[PBEsol (partly with r²SCAN force constants) + T-matrix and Boltzmann transport] corundum-type gallium oxide, Mg substituting for Ga (Mg_{Ga}), 1×10²⁰ cm⁻³ of defects in the +1 charge state, neglecting phonon-carrier scattering (remark: the same calculation in r2SCAN missed its lab check on dopants that give free carriers; the defect's scattering is probably a little low): ⟨τ_ph-def⁻¹⟩ at 1.5 THz (IFC perturbation only) = 2.7 ns⁻¹, ⟨τ_ph-def⁻¹⟩ at 2 THz (IFC perturbation only) = 9.2 ns⁻¹, ⟨τ_ph-def⁻¹⟩ at 3 THz (IFC perturbation only) = 73 ns⁻¹, ⟨τ_ph-def⁻¹⟩ at 4 THz (IFC perturbation only) = 92 ns⁻¹, ⟨τ_ph-def⁻¹⟩ at 6 THz (IFC perturbation only) = 100 ns⁻¹, ⟨τ_ph-def⁻¹⟩ at 8 THz (IFC perturbation only) = 140 ns⁻¹
[r²SCAN+rVV10] polar orthorhombic (Pca21) ZrO2 with Sr on 3.12% of the cation sites and Ta on 6.25% of the cation sites, stress-free, one quasi-random Zr29Ta2SrO64 cell, lowest unconstrained path found for polarization reversal in 32 formula units (remark: not checked against measurements): barrier height for polarization switching = 32.2 meV per formula unit
[LAK on r²SCAN geometries] amorphous InZnO_x (In/Zn = 1/2), O atom (bonded to 4 Zn; 3.22 Å from the defect) at interstitial H (charge -1; as a hydroxyl; nearest metals Zn at 2.5 Å, Zn at 2.5 Å, In at 2.7 Å, In at 2.9 Å and Zn at 3.0 Å) (remark: such values missed their lab check; a learned potential made the glass; it may ionize in a larger cell; metals trap two of the electrons, and in HSE06 such forms are almost never as stable as charge +1; includes a lasting rearrangement of the glass): nuclear quadrupole coupling constant C_Q of ¹⁷O = 2.41 MHz
[DD-RSH-CAM] sinoite (disilicon dinitride oxide), C substituting for Si (C_{Si}) (remark: this charge state isn't settled): d_NN(C–N) at q = -4 = 1.50 Å, displacement of C from the lattice site in charge state -4 = 1.33 Å
[DD-r²SCAN] cubic boron arsenide [F-43m], H at an interstitial site (H_{i}), total spin moment of 0 μB in the +1 charge state and 1 μB in the 0 charge state (remark: from an extrapolated curve; such barriers missed their lab check, and real ones can be far lower): classical electron capture barrier at charge +1 from the configuration coordinate diagram = 0.76 eV
[BEEF-vdW on rescaled rev-vdW-DF2 geometries] W(100) with one top-layer W atom replaced by Sc (remark: the same calculation in rev-vdW-DF2 missed its lab check on pure metals): Sc-for-W substitution energy vs. solid scandium and tungsten = -2.02 eV, ΔE_seg (this site minus the equivalent site at 4.6 Å depth) = -2.69 eV
[r²SCAN on HSE06 geometries] zircon-type hafnium silicate, Al–Si defect pair (Al_{Si}–Si_{Hf}), charge 0, spin 1/2, about C1 symmetry, nucleus: O with 1 Si at 1.78 Å and 1 Al at 1.87 Å, with the most spin (remark: a lower, rearranged state exists; in a test radical the isotropic part was over 25% off the all-electron value): isotropic part of the ¹⁷O hyperfine tensor = -106 MHz, ¹⁷O anisotropic HFCC A_aniso (A∥ = A_iso + 2A_aniso) = -80.6 MHz
[r²SCAN-D4//ωB97X-D3(BJ)] gas-phase dissociative ionization e⁻ + Ru(CO)2(tBu-dad) → Ru(CO)2⁺ + tBu-dad + 2 e⁻, tBu-dad: 1,4-di-tert-butyl-1,4-diazabutadiene (remark: not checked against measurements; a ground state's spin is unsure): thermodynamic threshold energy at 0 K = 10.64 eV
[optB88-vdW//rev-vdW-DF2] reaction Ir(hfac)(CO)2* → Ir(CO)2* + hfac* on Ir(211) precovered with 2.2 Si per nm², 1.82 nm² cell, hfac: hexafluoroacetylacetonate (remark: the same calculation in rev-vdW-DF2 missed its lab check on clean surfaces' barriers; the barrier may be too high, as the path starts above the reactants' lowest state; the saddle has no imaginary mode on a rigid slab; it binds differently on the clean surface): TS energy shift, covered minus clean surface, gas-referenced = 1.21 eV
[HSE06] α-quartz silica [P3221], S–vacancy defect pair (S_{O}–V_{O}), lowest-energy configuration for each charge state (remark: not checked against measurements): ΔE_f (q = 0) at a hydrostatic volume change ΔV/V_0 = -1.5% = 30 meV, ΔE_f (q = 0) at a hydrostatic volume change ΔV/V_0 = +1.5% = -28 meV, formation enthalpy change of the defect in charge state 0 with -2% equibiaxial strain in the (001) plane = 79 meV, formation enthalpy change of the defect in charge state 0 with +2% equibiaxial strain in the (001) plane = -78 meV, formation enthalpy change of the defect in charge state 0 with uniaxial loading along [100] to -1% strain, preferred orientation = -17 meV, formation enthalpy change of the defect in charge state 0 with uniaxial loading along [100] to +1% strain, preferred orientation = -65 meV
[harmonic transition-state theory on optB88-vdW//rev-vdW-DF2] surface reaction CH3CH(CH3)OH* → CH3C(CH3)OH* + H* over Rh(111) in the presence of 1.9 adsorbed acac groups per nm², 1.57 nm² cell, acac: acetylacetonate (remark: the same calculation in rev-vdW-DF2 missed its lab check on clean surfaces' barriers; the barrier may be too high, as the path starts above the reactants' lowest state; any barrier to entering the layer is left out; may be too fast, as any rise to the separated fragments isn't counted): common logarithm of the reaction probability per surface collision from the gas phase at 300 °C, layer blocking not included = -4.3
[LAK on r²SCAN geometries] amorphous InGaO_x (In/Ga = 1/1), In atom (bonded to 6 O at 2.03 to 2.60 Å), undefected host, quenched structure no. 5 (remark: such values missed their lab check, which had only other elements; a learned potential made the glass): ¹¹⁵In nuclear quadrupole coupling constant (C_Q) = 273 MHz
[r2SCAN] monoclinic hafnium oxide, Nb–H defect pair (Nb_{Hf}–H_{i}), charge -1, C1 symmetry, local vibrational mode: the 2nd highest of 3: fractional contribution of the defect's hydrogen atom to the kinetic energy of the mode = 0.95, mode kinetic energy fraction on O at 2.14 Å from the defect's H = 0.03
[r²SCAN+rVV10] fluorinated wurtzite ZnO(10-10), with 11.9 F per nm², band of the antisymmetric Zn-F stretch of F bonded to three Zn (mixed with the skeletal bend at Zn bonded to four F and O; skeletal bend at Zn bonded to two F and two O; 10 modes per cell), simulation cell of 1.3 nm²: mean length of the bonds involved in the stretch = 2.014 Å, Cartesian spring constant between the bonded atoms along the internuclear axis = 4.1 eV/Å²
[DD-r²SCAN] β-silicon nitride, Mg–Si defect pair (Mg_{Si}–Si_{N}), at the N site with 3 Si neighbors (average distance 1.74 Å), spin moment 0 μB in the +3 charge state and 1 μB in the +2 charge state (remark: it has rearranged away from the named sites; one vibration describes it poorly; such values missed their lab check): dimensionless Huang–Rhys coupling constant S for the defect relaxing in charge state +3 from its charge +2 geometry = 39, effective harmonic phonon energy of the q = +3 potential energy curve in the +3/+2 configuration coordinate diagram = 22 meV, dimensionless Huang–Rhys coupling constant S for the defect relaxing in charge state +2 from its charge +3 geometry = 40, effective harmonic phonon energy of the q = +2 potential energy curve in the +3/+2 configuration coordinate diagram = 25 meV, emission bandwidth at 0 K for electron capture by a center of charge +3 = 0.44 eV, full width at half maximum of the emission band at 0 K for hole capture at charge +2 = 0.45 eV
[r2SCAN] Σ7 (21-30)[0001] symmetric tilt grain boundary in hcp Ru, normal tension at 0 K, lateral dimensions held fixed, 54-site periodic bicrystal, 4.3 Å narrowest, boundaries 12 Å apart, 450 eV basis cutoff, strain taken against the clean bicrystal's length (remark: not fully relaxed): r_void (largest void, to the closest nucleus) at 15% applied strain = 2.7 Å, peak sideways sliding between neighbouring atoms at ε = 15% = 1.1 Å
[r2SCAN] amorphous In-Ga-Zn oxide (In:Ga:Zn = 10:1:1), Ga atom (with a share of the trapped electrons; neighbours O at 1.86, 1.88 and 1.96 Å; nearest metal In at 2.78 Å; 1.81 Å from the defect) at an O vacancy (charge 0; the missing O was bonded to 2 In and 1 Ga; nearest metals In at 1.7 Å, Ga at 1.8 Å, In at 2.6 Å, Zn at 3.7 Å and Ga at 3.8 Å) (remark: a learned potential made the glass): n_s(defect) − n_s(no defect) within the same atom's sphere = 0.08
[r2SCAN] amorphous Ga-Zn oxide (Ga:Zn = 1:1), O atom (bonded to 1 Ga and 2 Zn; 2.60 Å from the defect) at interstitial H (charge -1; as H on metal; nearest metals Zn at 1.6 Å, Zn at 2.0 Å, Zn at 3.2 Å, Ga at 3.2 Å and Zn at 3.5 Å) (remark: not checked against measurements; a learned potential made the glass; usually not the lowest form at this charge; without the cell's charged background, about 0.2 eV higher per unit of positive charge; with the core hole its sign may differ): O 1s binding energy shift without final-state effects, relative to the O average in the defect-free film = -0.46 eV, change in the atom's initial-state O 1s binding energy on introducing the defect = -0.18 eV
[r²SCAN-D4//ωB97X-D3(BJ)] gas-phase ligand exchange between Mo(C2H5)Cl3 and Zn(C2H5)2 to form Mo(C2H5)2Cl2 and Zn(C2H5)Cl (remark: not checked against measurements): ΔH of reaction at 298 K = -38.2 kJ/mol
[HSE06 on r²SCAN geometries] a-In–Ga–Zn–O with cation ratio In:Ga:Zn = 2:1:3, O atom (bonded to 1 Ga and 4 Zn; 2.72 Å from the defect) at an O vacancy holding one H (charge +1; as H on metal; the missing O was bonded to 1 In, 1 Ga and 2 Zn; nearest metals Zn at 1.8 Å, Zn at 1.9 Å, In at 2.2 Å, Ga at 2.3 Å and Zn at 3.4 Å) (remark: such values missed their lab check; a learned potential made the glass; the sign means little, as η is near 1): nuclear quadrupole coupling constant C_Q of ¹⁷O = 1.18 MHz
[optB86b-vdW on r²SCAN geometries] TaC [Fm-3m], Cd migration by the interstitial mechanism (remark: not checked against measurements): activation energy for migration in three dimensions = 3.15 eV, dissolution energy of Cd at the rate-limiting saddle point (reference: bulk cadmium) = 14.91 eV, energy of the true interstitial relative to the lowest-energy configuration, in which it occupies a host site = 1.50 eV, interstitial migration energy E_m along a path that never takes a substitutional site = 1.65 eV
[RPBE//rev-vdW-DF2] atomic H adsorbed on Si-terminated IrSi(011) (axes b < a < c) precovered with 5.7 F per nm², A = 1.57 nm² (remark: the same calculation in rev-vdW-DF2 missed its lab check on clean surfaces; the surface itself rearranges; an adsorbed state may be short-lived; the layer has a lower arrangement that the search missed): ΔE_form, H2(g) reference = -0.52 eV, E_ads − E_ads(clean surface), positive if weaker = -0.29 eV
[RPBE + harmonic transition-state theory on rescaled r²SCAN geometries and vibrations] Ta2C [P-3m1], N migration by the interstitial mechanism, in the fastest direction, within the (001) plane, under 1 bar each of NH3 and H2, as if the solution stayed dilute and no compound formed (remark: not checked against measurements; one saddle of the network is mostly a move of host atoms, with an assumed prefactor; beyond the dilute limit, so only a formal value): log₁₀ of the permeability Φ (atoms m⁻¹ s⁻¹) at 100 °C = -6.1, log₁₀ of the permeability Φ (atoms m⁻¹ s⁻¹) at 400 °C = 7.1, log₁₀ of the permeability Φ (atoms m⁻¹ s⁻¹) at 800 °C = 13.4
[HSE06 on r²SCAN geometries] InGaZnO4 (amorphous, quench rate = 3 K/ps), In atom (neighbours O at 2.17, 2.17, 2.20, 2.23 and 2.34 Å; H at 1.93 Å; nearest metal Ga at 3.05 Å; 1.93 Å from the defect) at an O vacancy holding two H (charge +2; as one H on metal and a hydroxyl; the missing O was bonded to 2 In and 2 Zn; nearest metals In at 2.1 Å, In at 2.1 Å, Zn at 2.2 Å, Zn at 2.5 Å and Ga at 3.4 Å) (remark: such values missed their lab check, which had only other elements; a learned potential made the glass): ¹¹⁵In nuclear quadrupole coupling constant (C_Q) = 282 MHz, quadrupole asymmetry parameter η = 0.04